DFT results

Crystal & Space group & Method & Remark & Mixing energy relative to GaAlNP and GaAlNAs in the R3m structure [meV atom⁻¹] \\
\hline
Al$_{4}$Ga$_{4}$N$_{4}$As$_{3}$P & R3m, No. 160 & AM05 & doubtful: it includes the strain energy of another functional's geometry & 3.080 \\